First-principles data

When indium replacing zinc in Mg4ZnO5 (No. 71) (1-in-5 replacement) is calculated with PBE (remark: doubtful: it includes the strain energy of another functional's geometry), the substitution energy E_sub is 2.7 eV.
When the (110) facet of NiSi (No. 59) (film 4.4 angstroms in thickness) is calculated with PBEsol, the avg. NN distance r_NN is 2.317 Å, the geometric slab thickness excluding atomic radii is 2.188 Å and the separation of the closest pair of atoms is 2.317 Å.
We ran PBE on ZnGeSn2O6 (No. 146) (remark: doubtful: it includes the strain energy of another functional's geometry) and found that its heat of formation is -1.3 eV/atom.
We ran PET-MAD-S 1.6 (machine-learned potential) on Cs2PbSnBrCl5 (I4mm) and found that its cell volume per atom is 36 Å3/atom.
We ran LDA on WSSe (R3m) and found that its heat of formation is -0.8 eV/atom.
When a neutral cesium monovacancy (4-fold site) in anticotunnite Cs2Se (periodic cell with 24 atoms) is calculated with r2SCAN, the net spin magnetization integrated over the cell is 0.987 μB and the largest local magnetic moment (spin contribution) is 0.113 μB.
When Hf3Zr2TiC3N3 (No. 157) is calculated with PBEsol, the crystal density is 10.01 g/cm3, the avg. NN distance r_NN is 2.231 Å, the unit-cell parameter a is 5.459 Å, the unit cell dimension c is 5.423 Å, the average distance from Zr to its 6 nearest neighbors is 2.283 Å and the average distance from Ti to its 6 nearest neighbors is 2.237 Å.
When RhO2 (No. 136) is calculated with MACE-MPA-0 (machine-learned potential), the cell volume per atom is 11 Å3/atom.
We ran HSE06 on an isolated sheet of In2SeS (No. 164) (thickness 1 layer) and found that its theoretical direct gap E_g,dir is 2.641 eV.
When zinc replacing aluminum in TiNbAlC (No. 164) (25% Zn-doped) is calculated with PBEsol, the N(E) within ~0.4 eV of E_F is 0.411 states/eV per atom.
When the (110) facet of double perovskite Ba2YNbO6 (film 9.0 angstroms in thickness) is calculated with r2SCAN+rVV10, the surface energy per unit area is 1.6 J m⁻².
When a neutral tantalum monovacancy (site 1 of 2) in HfTa4C5 (No. 71) (30-atom cell, μ_i = μ_i(pure element)) is calculated with r2SCAN (remark: doubtful: it includes the strain energy of another functional's geometry), the E_form is 4.3 eV.
When an isolated sheet of beta-InSe (No. 194) (thickness 1 layer) is calculated with r2SCAN+D3(BJ), the avg. NN distance r_NN is 2.644 Å, the height difference Δz between the highest and lowest atoms is 5.329 Å and the unit-cell parameter a is 4.015 Å.
We ran LDA on a neutral carbon monovacancy in dolomite CaMgC2O6 (periodic cell with 40 atoms) and found that its net spin magnetization integrated over the cell is 2 μB and its largest local magnetic moment (spin contribution) is 0.622 μB.
When Cr5Te3S5 (No. 8) is calculated with HSE06, the theoretical bandgap energy is 0.0 eV.
We ran HSE06 on the (11-20) facet of wurtzite AlP (No. 186) (film 9.7 angstroms in thickness) and found that its theoretical bandgap energy is 2.6 eV. When bulk AlP (cubic, F-43m) is measured, the band gap is 2.42 eV.
When TiCo (No. 221) is calculated with PBE (remark: not the ground state), the N(E) within ~0.4 eV of E_F is 0.962 states/eV per atom, the DOS spin polarization near E_F is 28.53 % and the largest local magnetic moment (spin contribution) is 0.951 μB.
We ran PBEsol on the (100) facet of Sr2HfRuO6 (No. 87) (film 8.4 angstroms in thickness) and found that its magnetic moment per atom is 0.2 μ_B/atom.
When Hf3P2Se2S (No. 38) is calculated with PBE, the average distance from Se to its 3 nearest neighbors is 2.606 Å.
When the (110) facet of chalcopyrite CuAlTe2 (film 8.5 angstroms in thickness) is calculated with CHGNet 0.3.0 (machine-learned potential), the surface energy per unit area is 0.2 J m⁻².
When BaTa2O6 (No. 55) is calculated with PBEsol, the cell volume per atom is 14 Å3/atom.
When the (110) facet of NiS (No. 225) (film 9.9 angstroms in thickness) is calculated with PBEsol, the N(E_F) is 0.641 states/eV per atom.
We ran PBE on the (11-20) facet of In2AlP2As (No. 156) (film 6.2 angstroms in thickness) and found that its IP is 5.3 eV.
When the (010) facet of TaNbBi2 (No. 44) (film 7.8 angstroms in thickness) is calculated with WC (remark: doubtful: it includes the strain energy of another functional's geometry), the surface energy per unit area is 0.4 J m⁻².
We ran HSE06@PBE on the (100) facet of perovskite NaSbO3 (No. 62) (film 11.0 angstroms in thickness) and found that its IP is 7.6 eV.
When a sheet of Sb2SeTe2 (R3m) (3 layers) is calculated with PBE+D3(BJ), the cleaving energy is 0.6 J m⁻².
We ran RPBE on the (100) surface of Ga3NAs2 (I-4m2) (3.8 Å film) and found that its IP is 4.5 eV.
When a neutral copper-on-aluminum antisite (next to 6 Al and 6 Cu) in Al2Cu (No. 12) (Al-rich environment, 36 atoms per supercell) is calculated with r2SCAN (remark: doubtful: it includes the strain energy of another functional's geometry), the E_form is 0.2 eV.
When ScAlO3 (R32) is calculated with HSEsol, the theoretical bandgap energy is 6.3 eV.
We ran PBE+D3 on the (100) facet of CdZn4SSe4 (No. 44) (film 6.1 angstroms in thickness) (remark: doubtful: it includes the strain energy of another functional's geometry) and found that its surface energy per unit area is 0.6 J m⁻².
We ran PBE on ZrTaNbN3 (Cm) and found that its crystal density is 10.10 g/cm3, its avg. NN distance r_NN is 2.204 Å, its unit-cell parameter a is 12.30 Å, its b is 3.043 Å, its unit cell dimension c is 7.673 Å and its angle β between the conventional lattice vectors a and c is 111.1 degrees.
We ran rev-vdW-DF2 on lead replacing gallium in A15 Nb3Ga (1-in-8 replacement) (remark: doubtful: it includes the strain energy of another functional's geometry) and found that its substitution energy E_sub is 1.7 eV.